Q: What does r²SCAN on HSE06 geometries give for La on Zr's site next to a vacancy of O in ZrSiO4 (I41/amd) (charge 0, spin 1/2, about Cs symmetry, nucleus: O with 1 Si at 1.63 Å and 2 Zr at 2.13 to 2.34 Å, 3.3 Å from the atom with the most spin, mean of 2 alike) (remark: this charge is never the stable one; in a test radical the isotropic part was over 25% off the all-electron value)?
A: The ¹⁷O A_iso is -5.06 MHz and the uniaxial hyperfine constant b of the oxygen-17 nucleus (A∥ = a + 2b) is -2.02 MHz.

Q: What does r²SCAN on HSE06 geometries give for Sc on Hf's site in HfZrO4 (Pc) (polar orthorhombic phase, Hf and Zr in alternate (001) planes, charge +1, spin 1, about C1 symmetry, nucleus: O with 2 Zr at 2.06 to 2.14 Å and 1 Hf at 2.15 Å, 2.68 Å from the atom with the most spin) (remark: a lower, rearranged state exists)?
A: The ¹⁷O NQCC is 0.78 MHz and the Voronoi atomic spin population ρ is 0.061 electrons.

Q: What does r²SCAN with semicore states give for an O atom (bonded to 1 In and 2 Ga at 1.86 to 2.21 Å) in amorphous InGaZnO_x (In/Ga/Zn molar ratio 1/3/2) (quenched structure 8, no defects) (remark: such values missed their lab check; a learned potential made the glass)?
A: The C_Q (e²qQ/h) of ¹⁷O is 3.83 MHz.

Q: What does RPBE//rev-vdW-DF2 give for the reaction Ir(hfac)(CO)2* → Ir(hfac)(CO)* + CO* on Ir(111) precovered with 5.6 NH per nm² (1.61 nm² cell, hfac: hexafluoroacetylacetonate) (remark: the layer has a lower arrangement that the search missed; the barrier may be too high, as the path starts above the reactants' lowest state; counts from the reactant's rearranged layer; the top may be too high, as its layer is in a higher form than the reactant's; the search may have missed a lower arrangement of the layer)?
A: The transition-state energy referenced to the vapor-phase reactant is 0.31 eV and the E_TS(covered) − E_TS(clean), both relative to the gas phase is 0.16 eV.

Task: estimate the rev-vdW-DF2 with HSE06 band edges result for a Ta-on-Zn substitution (TaZn) in ordered Mg0.125Zn0.875Se (F-43m) (at the 4b lattice site of an ordered alloy, with 4 selenium neighbours averaging 2.47 Å from the site, atoms exchanged with the pure elemental phases) (remark: not checked against measurements).
Answer: defect formation energy E^f for a mid-gap Fermi level 2.57 eV and defect charge state q (E_F at midgap) 1 e

Q: What does DFT (r2SCAN) give for an O atom (bonded to 3 In and 1 Zn; 2.59 Å from the defect) at an O vacancy holding two H (charge 0; as two H on metals; the missing O was bonded to 1 In and 2 Zn; nearest metals Zn at 2.0 Å, In at 2.0 Å, Zn at 2.3 Å, In at 3.2 Å and Ga at 3.5 Å) in amorphous InGaZnO_x (In/Ga/Zn molar ratio 3/1/2) (remark: such values missed their lab check; a learned potential made the glass)?
A: The C_Q (e²qQ/h) of ¹⁷O is 2.01 MHz and the quadrupolar asymmetry parameter η_Q is 0.89.

Task: estimate the HISS result for Ga on Si's site near the interface of SiO2 on the polar faces of Al0.25Ga0.75N (5.8 Å into the amorphous SiO2 from interface 2, the N face, (000-1), of Al0.25Ga0.75N against SiO2, at a site bonded to 4 O) (remark: one site in one model; a metastable level in HSE06; includes a wider rearrangement of the stack; involves a charge at which the stack's own anions bond to each other; the same calculation in HSE06 missed its lab check).
Answer: defect transition level (+1/0) above E_V of Al0.25Ga0.75N 1.25 eV

Q: What does RPBE ΔSCF on r²SCAN+rVV10 geometries give for a surface Ti atom (bonded to 5 N, and to O of the adsorbate; 0.2 Å above the adsorbate-free surface's top heavy atom) beside the adsorbed product of the step MeOH → OMe* + H* (MeOH dissociates at a bond to H) on bare TiN(100) (coverage 0.86 per nm²) (remark: its lab check passed, but had no case like this; the program warned about the relaxation's electronic state; its calibration, in a metal, may not carry over; the product may have lower forms)?
A: The Ti 2p3/2 core-level binding energy relative to E_F (calibrated against one experimental peak) is 455.52 eV.